{"compound": "N impurity at the Σ9 (114)[11̄0] symmetric tilt grain boundary in face-centered cubic Cu", "system": "1 solute atom per 1.08 nm²", "method": "RPBE", "remark": "the same calculation in r2SCAN missed its lab check", "ΔE_seg for the lowest-energy segregation site, bulk Cu interstitial reference (negative = attractive) [eV]": -0.42}